DFT results

According to HISS, Fe3Pt2Ni (P4/mmm) has a net magnetization of 1.85 μ_B/atom.